- Ir2Ag5 (C2/m): r2SCAN+rVV10 enthalpy of formation 0.4 eV/atom
- ScInAl2N4 (I-4): TPSS (remark: doubtful: it includes the strain energy of another functional's geometry) enthalpy of formation -1.1 eV/atom
- RbPbIrH6 (F-43m): SevenNet-0 (machine-learned potential) wavenumber of the lowest-lying optical phonon at the Brillouin zone centre (negative if imaginary) 16.97 1/cm
- titanium diselenide (TiSe2) (Pbcn), under biaxial strain of -1.6% in the (001) plane: DFT-PBEsol (remark: doubtful) electronic DOS in a window of about ±0.4 eV centered on the Fermi energy 0.392 states/eV per atom